Calculated properties

Crystal	Space group	Functional	Result
Ba16Re6O37	C2/m	r²SCAN	per-atom electron population of the occupied Ba(5p) states 5.9; barium 5p band centre (filled states only, valence band top at zero) -11.14 eV; per-atom electron population of the occupied Re(5d) states 3.8; rhenium 5d band centre (filled states only, valence band top at zero) -5.13 eV; per-atom electron population of the occupied O(2p) states 5.1; oxygen 2p band centre (filled states only, valence band top at zero) -2.40 eV
La2IrPd3Ge4	P-4m2	r²SCAN	mean net atomic charge of La from Bader analysis 1.62 e; mean net atomic charge of Ir from Bader analysis -0.99 e; mean net atomic charge of Pd from Bader analysis -0.75 e; mean net atomic charge of Ge from Bader analysis 0.00 e
Zr6C4P	Cmcm	r²SCAN	volume-normalized absorption cross section of a small nanosphere in water (400–700 nm) 14 μm²/μm³; volume-normalized absorption cross section of a small nanosphere in water (700–1350 nm) 6.3 μm²/μm³
α-Cd3TeO6	-	r²SCAN	me* (⊥ ab) 0.21 mₑ; effective electron mass in the b direction 0.22 mₑ; a-axis electron effective mass 0.22 mₑ